Calculations on K3SbO3 (space group #198) with r2SCAN yield a mean phonon frequency (K) of 130 cm-1, a mean phonon frequency (Sb) of 162 cm-1 and a mean phonon frequency (O) of 340 cm-1.
With r2SCAN, we obtain for Ce2RhIn8 (space group #123) a mean phonon frequency (Ce) of 118 cm-1, a mean phonon frequency (Rh) of 137 cm-1 and a mean phonon frequency (In) of 99 cm-1.
Calculations on Y2HfO5 (space group #62) with r2SCAN yield a mean phonon frequency (Y) of 175 cm-1, a mean phonon frequency (Hf) of 170 cm-1 and a mean phonon frequency (O) of 417 cm-1.
With r2SCAN, we obtain for CoCrS3 (space group #11) a mean phonon frequency of 261 cm-1, a Debye temperature of the mean phonon frequency of 502 K, a widest phonon gap of 0 cm-1, a zero point energy of 48.6 meV/atom and an isochoric specific heat at 298 K of 0.523 J/(g K).
With r2SCAN, we obtain for Na2CrTi2Se6 (space group #2) a mean phonon frequency (Na) of 145 cm-1, a mean phonon frequency (Cr) of 209 cm-1, a mean phonon frequency (Ti) of 188 cm-1 and a mean phonon frequency (Se) of 144 cm-1.
With r2SCAN, we obtain for DyCuOSe (space group #129) a mean phonon frequency (Dy) of 131 cm-1, a mean phonon frequency (Cu) of 93 cm-1, a mean phonon frequency (O) of 447 cm-1 and a mean phonon frequency (Se) of 141 cm-1.
With r2SCAN, we obtain for SrTi(BO3)2 (space group #148) a mean phonon frequency (Sr) of 120 cm-1, a mean phonon frequency (Ti) of 313 cm-1, a mean phonon frequency (B) of 891 cm-1 and a mean phonon frequency (O) of 492 cm-1.
Calculations on cobalt gallate (CoGa2O4) (space group #74) with r²SCAN+U yield a mean phonon frequency (Co) of 235 cm-1, a mean phonon frequency (Ga) of 239 cm-1 and a mean phonon frequency (O) of 472 cm-1.